At the HSE level, Ni3FeSn2(PO4)6 in R3 shows a calculated energy band gap of 0.00 eV.
According to r2SCAN+rVV10, Nb2Cu3K3S8 in C2/c, No. 15 has a calculated energy band gap of 2.06 eV.
At the HSE level, HfMnLi2S4 in P2/m, No. 10 shows a calculated energy band gap of 1.25 eV.
At the r²SCAN level, Cr8N in P42/mnm, No. 136 shows a calculated energy band gap of 0.00 eV.